First-principles data

aqueous-phase reaction of HF2⁻ with SiH2F-SiH3 (Si cluster model) that breaks the Si-Si bond, 3 further explicit waters, etchant at 1 mol/L, associative path / ωB97M-V/SMD//B3LYP-D4 (remark: this method missed its lab check) / G(reactant complex) − G(separated reactants) at 25 °C: 23.6 kJ/mol / relative Gibbs energy of intermediate 1 (adduct, 25 °C, separated reactants = 0): 6.3 kJ/mol / free energy of the Si–Si cleavage transition state TS2 at 25 °C relative to the reactants at infinite separation: 65.8 kJ/mol / G(INT2) − G(separated reactants) at 25 °C (bond broken, new group on the center): 57.0 kJ/mol / INT3 free energy at 25 °C referenced to infinitely separated reactants (after bond scission, with a new group on the reaction center): 41.4 kJ/mol / ΔG of the product complex vs. separated reactants (25 °C): -124.2 kJ/mol